Simulation summary

At the PBEsol on HSE06 geometries level, a C interstitial (C_{i}) in 3C-silicon carbide [F-43m] (3C polytype, charge 0, spin 1, about D2d symmetry, nucleus: Si with 4 C at 1.88 to 1.90 Å, 3.46 Å from the atom with the most spin, mean of 8 alike) (remark: not a gapped ground state in this method) shows a spin density integrated over the atom's Voronoi cell of 0.004 electrons. According to r²SCAN on r²SCAN+rVV10 geometries, one N2 molecule in amorphous SiO2 of ordinary density, built by bond switching (remark: the same calculation in r2SCAN+rVV10 missed its lab check on average over such films; the glass is a bond-switching model; in some cells the top is approximate, as no saddle converged) has an overall permeation barrier along the optimal minimum-energy path (MEP) through the glass, referenced to the isolated gas species (5-cell median) of 0.99 eV and an activation energy for diffusion, from the most stable site to the top of the easiest path through the glass (median of 5 cells) of 1.01 eV. At the r²SCAN+rVV10 level, the reaction Ru(EtCp)2 → C14H17Ru* + H* (by C-H scission; Ru(EtCp)2 = bis(ethylcyclopentadienyl)ruthenium) at a full inhibitor layer of hexanethiol (bound by HexSH → C6H13S* + ½ H2; 5.7 per nm²), less one molecule per cell, on clean Ru(0001) surface (1.57 nm² cell) shows a q_Bader of the reacting C atom at the transition state of -0.17 e and a q_Bader of the reacting H atom at the transition state of -0.07 e. According to r²SCAN-D4//ωB97X-D3(BJ), the reactant complex of the gas-phase ligand exchange Si(CH3)3(N(CH3)2) + Zn(C2H5)2 → Si(CH2CH3)(CH3)3 + Zn(N(CH3)2)(C2H5) (singlet) (remark: not checked against measurements) has a H_rel (298 K, separated reactants as zero) of -38.9 kJ mol⁻¹. At the RPBE + Boltzmann transport level, TaPd2 [Immm] (remark: the same calculation in r2SCAN missed its lab check) shows a ρ_ph along the a axis at 673 K of 31.4 uOhm cm, a phonon-limited electrical resistivity along b at 673 K of 29.1 uOhm cm, an electron-phonon resistivity at 673 K along [001] of 70.5 uOhm cm and an orientationally averaged phonon-limited resistivity at 673 K of 37.3 uOhm cm. At the rev-vdW-DF2 level, CH3N(C)CH(a) → CH3NC(a) + CH(a) on the tungsten (110) surface (remark: this method missed its lab check) shows a barrier height from the adsorbed reactant to the transition state of 0.52 eV. At the HSE06-D3(BJ)//r²SCAN+rVV10 level, the reaction Zr* + 4 F* + 3 SiH4(g) → Zr vacancy + ZrH3F(g) + 3 SiH3F(g) at a top Zr atom (originally bonded to already come out onto the surface, 6.4 Å from its site, and has 6 F) on fluorinated (-111)-oriented slab of monoclinic ZrO2 with 18.0 × 10¹⁴ fluorine atoms per cm² (in a rebuilt form of the surface, 1.33 nm² cell) (remark: r2SCAN+rVV10 missed its lab check on which materials etch; the surface has many rebuilt forms, and lower ones may exist; the surface is metastable, as it has a lower form) shows an overall reaction energy per atom removed of 6.01 eV. At the r²SCAN+rVV10 level, a top Li atom (originally bonded to 5 F) carrying 1 Cl (the surface has 1 F fewer) on LiF(100) (1.18 nm² cell) shows a Bader charge q of the lithium atom of 0.91 e, an outward relaxation of the Li atom of 0.09 Å, a shortest lithium–surface bond length of 1.88 Å and a number of surface bonds retained by the Li atom of 4. At the r2SCAN meta-GGA level, wurtzite GaN co-doped with Zn (16.7% of cation sites) and Ge (16.7% of cation sites) (stress-free, one quasi-random Ga32Zn8Ge8N48 cell, single domain) (remark: the same calculation in r2SCAN+rVV10 missed its lab check) shows a piezoelectric strain constant d33 of 2.3 pm/V, a piezoelectric strain constant d31 of -1.3 pm/V, a piezoelectric strain constant d15 of -2.9 pm/V and a d33,f of a substrate-clamped film along the c axis of 1.71 pm/V. According to harmonic transition-state theory on rev-vdW-DF2, the reaction cyclo[CH2CH2CHCHCH]* → CpH* + H* on Mo(111) (remark: this method missed its lab check on barriers) has a log10 of the rate constant of the forward reaction in s⁻¹ at 200 °C of 11.8, a log10 of the rate constant of the forward reaction in s⁻¹ at 300 °C of 12.1, a log10 of the rate constant of the forward reaction in s⁻¹ at 400 °C of 12.2 and a log10 k_b (s⁻¹ per site, unit coverages) at 300 °C of 8.3. According to CCSD(T)//ωB97X-D3(BJ), the gas-phase ion-pair formation e⁻ + GaEt2 → GaEt⁺ + C2H5⁻ + e⁻ (remark: not checked against measurements) has a thermodynamic energy threshold E_thr at 0 K of 8.93 eV. At the HSE06 on r²SCAN+rVV10 geometries level, zinc blende AlN with Zn on 8.33% of the cation sites and Zr on 8.33% of the cation sites (stress-free, one quasi-random Al40Zn4Zr4N48 cell) (remark: not checked against measurements) shows a ΔE_v relative to wurtzite (anion alignment) of 0.25 eV and a CBM offset from the wurtzite phase with alignment at the anions of -0.24 eV. At the GGA-PBEsol level, rutile-structured TiO2 with 1 aluminum substituted for titanium and 1 interstitially incorporated hydrogen per 8 formula units (lowest arrangement found, stress-free, space group P1, the ideal rutile cell's axes a ≤ b) (remark: the same calculation in r2SCAN+rVV10 missed its lab check; undoped rutile TiO2 comes out much too soft) shows an a-axis soft-mode frequency of 74 cm^-1, a soft-mode frequency along the b axis of 97 cm^-1, a soft-mode wavenumber along c of 94 cm^-1, a soft-mode fraction of the ionic dielectric tensor component ε_ion,aa of 0.11, a fraction of the b-axis ionic permittivity due to the soft mode of 0.32 and a fraction of the c-axis ionic permittivity due to the soft mode of 0.65. At the HSE06+rVV10 on r²SCAN+rVV10 geometries level, Ag adatom on a free-standing 1T-SnS2 monolayer with a nearest-neighbour S divacancy across the layer, one vacancy in the top and one in the bottom face (remark: the same calculation in r2SCAN+rVV10 missed its lab check) shows an E_bind at the most favourable binding site, free-atom reference, positive when bound of 1.95 eV, an energy at the penetration transition state, referenced to the free atom of -1.31 eV, a most favorable site energy, adatom on the perfect sheet as reference of -0.42 eV and a transition-state energy for passing through the sheet, relative to an adatom on the pristine sheet of 0.22 eV. At the transition-state theory on ωB97M-V//r²SCAN+rVV10 level, the reaction [C2F3O2]* + HfCp(NMe2)3 → NMe2* + [C2F3O2]Hf(C5H5)(NMe2)2 (HfCp(NMe2)3 = (cyclopentadienyl)tris(dimethylamido)hafnium) at a full inhibitor layer of CF3COOH (bound by CF3COOH + NH2* → C2O2F3* + NH3; 3.4 per nm²) on amorphous Si3N4 with 4.3 NH2 and 4.3 NH per nm² (1.16 nm² cell, gas at 10 Pa) (remark: not checked against measurements; a higher saddle may lie on the way; its edge-sharing tetrahedra may be unusually reactive; one patch of a glass that a learned potential made; the slab has a lower form; with estimated vibrations) shows a log10 of the rate constant from the adsorbed state in s⁻¹ at 250 °C of -16.8. At the scalar-relativistic r²SCAN level, an isolated neutral H–S atom pair (lowest electronic state found, spin-unrestricted) shows a ⟨S²⟩ value at R = 0.05 Å of 0.76, a ⟨S²⟩ value at R = 0.07 Å of 0.76, a ⟨S²⟩ value at R = 0.1 Å of 0.76, a ⟨S²⟩ value at R = 0.125 Å of 0.76, a ⟨S²⟩ value at R = 0.15 Å of 0.76 and a ⟨S²⟩ value at R = 0.2 Å of 0.76. At the HISS level, missing O atom with F added, near the boundary of amorphous Al2O3 on amorphous InGaZn4O7 (0.2 Å into the amorphous InGaZn4O7 from interface 2) (remark: one site in one model; shallow levels aren't counted; includes a wider rearrangement of the stack) shows a Fermi-level-independent charge state in the band gap of amorphous InGaZn4O7 of 1 e. At the CCSD(T)//ωB97X-D3(BJ) level, the gas-phase dissociative ionization e⁻ + BMe2(OMe) → BMe2 + OCH3⁺ (rearranged) + 2 e⁻ (remark: not checked against measurements) shows a thermodynamic energy threshold E_thr at 0 K of 13.04 eV. At the r²SCAN with HSE06 band edges level, substitutional B on the Al site (BAl) in wurtzite aluminum nitride [P6_3mc] shows a highest stable defect charge state of 1 e and a q_min (lowest stable charge state) of 0.00 e. According to DFT-LDA, sphalerite-structure ZnO:Mg (8.33 at.% of cations) (stress-free, one quasi-random Zn44Mg4O48 cell) (remark: not checked against measurements) has an energy difference from the wurtzite phase, E − E_wurtzite of 15.4 meV per formula unit. At the HSE06-D3(BJ)//r²SCAN+rVV10 level, the etch step (*Ge)(*GeCl)(*Si)SiCl + HCl(g) → (*GeCl)(*Si)SiCl2 + *GeH (HCl breaking the Si-Ge back bond) on Si0.5Ge0.5(100)-(2×1), with one Cl on each dimer atom (1.22 nm² cell) (remark: not checked against measurements; one random arrangement of the alloy) shows a ΔE_ads before reaction (negative if bound) of -0.17 eV and a ΔE_rxn (separated reactants → product) of 0.28 eV. At the optB88-vdW//rev-vdW-DF2 level, adsorbed CH3N(C)CH3 on Cu(111) (remark: the same calculation in rev-vdW-DF2 missed its lab check) shows an energy of formation from CH4(g), NH3(g) and H2(g) of 3.61 eV. At the r2SCAN meta-GGA level, an O atom (bonded to 1 In and 1 Ga; to 1 In, 1 Ga and 1 Zn without the defect; 2.29 Å from the defect) at an O vacancy (charge +2; the missing O was bonded to 2 In, 1 Ga and 1 Zn; nearest metals In at 2.0 Å, Zn at 2.3 Å, Ga at 2.3 Å, In at 2.7 Å and In at 3.4 Å) in amorphous In-Ga-Zn oxide (In:Ga:Zn = 4:2:3) (remark: not checked against measurements; a learned potential made the glass; the structure isn't a minimum in HSE06; without the cell's charged background, about 0.2 eV higher per unit of positive charge; with the core hole its sign may differ) shows an initial-state contribution to the O 1s binding energy shift from the average over O atoms in the defect-free film of 0.24 eV and an initial-state ΔBE(O 1s) vs. the same atom without the defect of 0.49 eV. At the a mean-field microkinetic model on optB88-vdW//rev-vdW-DF2 (worse than guessing on published processes) level, thermal ALD of iridium on Ir(111) with Ir(CH2CHCH2)3 as the precursor, followed by O2 and then CH3OH (doses: 10 Pa for 2 s then 100 Pa for 10 s then 100 Pa for 10 s, with 5 s purges) (remark: this model missed its lab check; the precursor already loosens a ligand as it lands; the model has no sink for the precursor's carbon, so any that stays limits growth; etching; that may be false, as this functional puts deposition too far uphill; the outcome rests on a by-product's vapour pressure, which is very unsure; etching may be this functional's error) shows a net growth per cycle (GPC) of Ir at 400 °C of -0.93 atoms/nm².